Calculated properties

formula	space group	case	functional	HSE06 gap at a Fock exchange fraction of 30% [eV]
CuHg2InSe4	I-42m	share: 30	HSE06 with 30% exact exchange	0.43